First-principles data

[r2SCAN on HSE06 geometries] 4H-carborundum, pair made of a F atom occupying a C lattice site and a P atom occupying a C lattice site, 4H polytype, charge +1, spin 1/2, on the quasi-cubic site of C and the quasi-cubic site of C, about C1 symmetry, nucleus: Si with 4 C at 1.87 to 1.90 Å, 2.98 Å from the atom with the most spin: Voronoi spin population of the atom = 0.015 electrons
[r2SCAN on HSE06 geometries] hexagonal La2O3 (space group P-3m1), Al on La's site next to a vacancy of O, charge +1, spin 1/2, on the O site with 6 La at a mean 2.73 Å, about Cs symmetry, nucleus: La with 7 O at 2.32 to 2.73 Å, 7.43 Å from the atom with the most spin, mean of 2 alike: Voronoi spin population of the atom = 0.001 electrons
[HSE06] monoclinic HfO2 (space group P21/c), Al on Hf's site next to interstitial Cu, charge +3, spin 1/2, about C1 symmetry, nucleus: Cu with 5 O at 1.80 to 2.36 Å, 1 Al at 2.53 Å and 1 Hf at 2.68 Å, part of the defect, 3.24 Å from the atom with the most spin: Voronoi spin population of the atom = -0.002 electrons, d contribution to the site's PAW-sphere spin magnetisation = -0.001 electrons
[DD-PBE0 on HSE06 geometries] diamond cubic elemental silicon, pair made of substitutional Sn and substitutional Te, charge +1, spin 1/2, about C3v symmetry, nucleus: Si with 4 Si at 2.35 to 2.36 Å, 5.76 Å from the atom with the most spin, mean of 6 alike (remark: probably depends on the cell's size): Voronoi spin population of the atom = 0.006 electrons
[r2SCAN on HSE06 geometries] beta-Ga2O3 (space group C2/m), Se on O's site, charge +3, spin 1/2, on the O site with 3 Ga at a mean 1.91 Å, about C1 symmetry, nucleus: Se with 1 O at 1.78 Å and 3 Ga at 2.51 to 2.89 Å, part of the defect and with the most spin (remark: this charge is never the stable one): Voronoi spin population of the atom = 0.543 electrons
[DD-PBE0 on HSE06 geometries] orthorhombic Si2N2O (disilicon dinitride oxide) (space group Cmc2_1), pair made of an Al atom occupying a Si lattice site and an Al atom occupying a Si lattice site, charge -1, spin 1/2, about C1 symmetry, nucleus: Si with 1 O at 1.62 Å and 3 N at 1.71 to 1.73 Å, 1.73 Å from the atom with the most spin: Voronoi spin population of the atom = 0.005 electrons
[r2SCAN on HSE06 geometries] rutile TiO2 (space group P42/mnm), Mg on Ti's site next to a vacancy of O, charge -1, spin 1/2, about C1 symmetry, nucleus: Ti with 6 O at 1.88 to 2.02 Å, 2.93 Å from the atom with the most spin: Voronoi spin population of the atom = 0.088 electrons
[PBEsol on HSE06 geometries] hafnon (hafnium(IV) silicate), vanadium atom occupying a Hf lattice site, charge 0, spin 1/2, about D2d symmetry, nucleus: Hf with 8 O at 2.11 to 2.27 Å, 3.58 Å from the atom with the most spin, mean of 4 alike: Voronoi spin population of the atom = 0.000 electrons
[DD-PBE0 on HSE06 geometries] diamond-cubic germanium, substitutional Pt, at the measured lattice, charge +1, spin 1/2, about C3v symmetry, nucleus: Ge with 4 Ge at 2.44 to 2.46 Å, 4.05 Å from the atom with the most spin, mean of 3 alike (remark: sensitive to the k-mesh): Voronoi spin population of the atom = 0.035 electrons
[r2SCAN on HSE06 geometries] zinc-blende GaP (space group F-43m), Si on Ga's site next to Si on Ga's site, charge +1, spin 1/2, about C2v symmetry, nucleus: Ga with 4 P at 2.35 to 2.37 Å, 7.66 Å from the atom with the most spin, mean of 2 alike: Voronoi spin population of the atom = 0.016 electrons
[PBEsol on HSE06 geometries] θ-Al2O3 (space group C2/m), F on O's site next to Hf on Al's site, charge -1, spin 1/2, on the O site with 3 Al at a mean 1.83 Å and the Al site with 6 O at a mean 1.93 Å, about C1 symmetry, nucleus: Hf with 5 O at 2.07 to 2.38 Å and 1 F at 2.20 Å, part of the defect and with the most spin: Voronoi spin population of the atom = 0.410 electrons
[r2SCAN on HSE06 geometries] zinc-blende Si0.5Ge0.5, Fe atom occupying a Si lattice site, an ordered alloy, charge -2, spin 2, about Td symmetry, nucleus: Ge with 3 Si at 2.38 to 2.39 Å and 1 Fe at 2.43 Å, 2.43 Å from the atom with the most spin, mean of 4 alike: Voronoi spin population of the atom = 0.105 electrons
[DD-PBE0 on HSE06 geometries] alpha-quartz silicon(IV) oxide (space group P3_221), pair made of a C atom occupying a Si lattice site and a S atom occupying an O lattice site, charge -1, spin 1/2, about C1 symmetry, nucleus: Si with 4 O at 1.61 to 1.63 Å, 2.62 Å from the atom with the most spin (remark: a lower, rearranged state exists): Voronoi spin population of the atom = 0.004 electrons
[HSE06] rutile SnO2 (space group P42/mnm), Rh on Sn's site, charge 0, spin 1/2, about D2h symmetry, nucleus: Sn with 6 O at 2.06 to 2.07 Å, 5.87 Å from the atom with the most spin, mean of 4 alike: Voronoi spin population of the atom = 0.000 electrons
[r2SCAN on HSE06 geometries] monoclinic zirconium(IV) oxide, Nb atom occupying a Zr lattice site, charge 0, spin 1/2, about C1 symmetry, nucleus: Nb with 7 O at 2.00 to 2.27 Å, part of the defect and with the most spin: Voronoi spin population of the atom = 0.736 electrons
[PBEsol on HSE06 geometries] wurtzite gallium mononitride, pair made of a Mn atom occupying a Ga lattice site and a S atom occupying a N lattice site, charge +1, spin 2, about Cs symmetry, nucleus: Mn with 3 N at 1.90 to 1.97 Å and 1 S at 2.34 Å, part of the defect and with the most spin: Voronoi spin population of the atom = 3.480 electrons
[r2SCAN on HSE06 geometries] ordered Hf0.5Zr0.5O2 (space group Pc), pair made of a N atom occupying an O lattice site and a N atom occupying an O lattice site, polar orthorhombic phase, Hf and Zr in alternate (001) planes, charge +3, spin 1/2, on the O site with 2 Hf and 1 Zr at a mean 2.11 Å and the O site with 2 Hf and 2 Zr at a mean 2.19 Å, about C1 symmetry, nucleus: O with 2 Zr at 1.97 to 2.15 Å and 1 Hf at 2.09 Å, 3.07 Å from the atom with the most spin: Voronoi spin population of the atom = 0.028 electrons
[r2SCAN on HSE06 geometries] zircon (ZrSiO4), pair made of a La atom occupying a Zr lattice site and the O vacancy, charge +2, spin 1/2, about C1 symmetry, nucleus: Si with 4 O at 1.61 to 1.65 Å, 2.89 Å from the atom with the most spin (remark: the defect's images may have set the spin's place): Voronoi spin population of the atom = -0.004 electrons
[DD-PBE0 on HSE06 geometries] wurtzite aluminium nitride (space group P6_3mc), pair made of a Mg atom occupying an Al lattice site and H in an interstitial position, charge +1, spin 1/2, about Cs symmetry, nucleus: Mg with 4 N at 1.98 to 2.23 Å, part of the defect, 2.23 Å from the atom with the most spin: Voronoi spin population of the atom = 0.023 electrons
[HSE06] MgO (space group Fm-3m), B on Mg's site next to F on O's site, charge -1, spin 1/2, about Cs symmetry, nucleus: F with 4 Mg at 1.88 to 2.18 Å, part of the defect, 2.55 Å from the atom with the most spin: Voronoi spin population of the atom = 0.013 electrons, s-orbital spin population in the atom's PAW sphere = 0.001 electrons, spin-up minus spin-down p occupation in the atom's PAW sphere = 0.005 electrons
[HSE06] tetragonal germanium(IV) oxide, Y atom occupying a Ge lattice site, charge 0, spin 1/2, about Cs symmetry, nucleus: Y with 8 O at 2.05 to 3.02 Å, part of the defect, 2.3 Å from the atom with the most spin: Voronoi spin population of the atom = -0.005 electrons, s-orbital spin population in the atom's PAW sphere = -0.001 electrons, spin-up minus spin-down p occupation in the atom's PAW sphere = -0.005 electrons, d contribution to the site's PAW-sphere spin magnetisation = -0.006 electrons
[r2SCAN on HSE06 geometries] cubic diamond (carbon), pair made of substitutional Al and substitutional N, charge +1, spin 1/2, about Cs symmetry, nucleus: C with 4 C at 1.52 to 1.55 Å, 2.36 Å from the atom with the most spin, mean of 2 alike, the lower in isotropic coupling's size of 2 such (remark: probably depends on the cell's size): Voronoi spin population of the atom = 0.019 electrons
[HSE06] β-trisilicon tetranitride, pair made of a Hf atom occupying a Si lattice site and Si on the N site, charge -2, spin 1/2, on the N site with 3 Si at a mean 1.74 Å, about C1 symmetry, nucleus: Si with 3 N at 1.78 to 1.83 Å and 1 Si at 2.39 Å, 2.39 Å from the atom with the most spin: Voronoi spin population of the atom = 0.172 electrons, s-orbital spin population in the atom's PAW sphere = -0.001 electrons, spin-up minus spin-down p occupation in the atom's PAW sphere = 0.032 electrons, d contribution to the site's PAW-sphere spin magnetisation = 0.028 electrons